DFT results

Br₂CsFGe [No. 8] by r2SCAN+rVV10 -> valence-band separation Ev1 − Ev2 1.85 eV
Ga₂Ir₂Li₂TaTi [No. 115] by r2SCAN -> formation energy from the elements -0.68 eV per atom
C₂PSZr₄ [No. 187] by r2SCAN -> interband imaginary permittivity ε″ at 0.5 eV 12, interband imaginary permittivity ε″ at 0.75 eV 20, interband imaginary permittivity ε″ at 1 eV 25, interband imaginary permittivity ε″ at 1.25 eV 24, interband imaginary permittivity ε″ at 1.5 eV 20, interband imaginary permittivity ε″ at 2 eV 12
Co₃Ir [No. 65] by r2SCAN -> L* (CIELAB colour) 83, CIELAB a* 0.00, CIELAB b* 4, C*ab 4
Ga₅Ir₆Sc [No. 71] by r2SCAN -> Fermi-level DOS including spin-orbit effects 0.27 per eV per atom
Al₂CoCrIr₂Zr₂ [No. 115] by r2SCAN -> iridium 5d occupation number per atom 8.0, mean energy of the filled iridium 5d states measured from the Fermi level -3.40 eV, aluminum 3p occupation number per atom 2.5, mean energy of the filled aluminum 3p states measured from the Fermi level -3.50 eV
InPtSr [No. 62] by r2SCAN -> mean Bader basin volume V_Bader of Sr 18.9 Å3, mean Bader basin volume V_Bader of Pt 31.4 Å3, mean Bader basin volume V_Bader of In 23.2 Å3
As₂Pd₇Te [No. 139] by r2SCAN -> computed bandgap energy 0.00 eV
F₃KOTe [No. 4] by r2SCAN -> electron effective mass mn* (density of states) 8.4 m₀, effective DOS Nc (T = 300 K) 6.1e+20 cm⁻³, gap to the next-higher conduction band 0.00 eV, effective mass of holes 31 m₀, mh* (DOS) 19 m₀, Nv at room temperature 2.1e+21 cm⁻³
NaP₂Pd₄ [No. 65] by r2SCAN -> plasma energy 4.16 eV, rms electron group velocity at EF 5.52 ×10⁵ m/s, product of resistivity and mean free path 16.9 ×10⁻¹⁶ Ω m², smallest principal plasma frequency 3.69 eV, largest principal plasma frequency 4.66 eV, ρλ along the most favorable axis 13.9 ×10⁻¹⁶ Ω m²
Yb2Ni21B6 [Fm-3m] by r2SCAN -> first-neighbor distance r(Ni–B) 2.08 angstrom, minimum Ni–Ni interatomic distance 2.37 angstrom, first-neighbor distance r(Yb–Ni) 2.52 angstrom
CaZr2Ir3 [P4/mmm] by r2SCAN -> atomic volume 18.8 Å^3/atom